Calculated properties

Si: silicon with 1 As added and 3 Si removed, in charge state −1, structure 76a90c | DFT-r2SCAN | energy from the start: -1.01 eV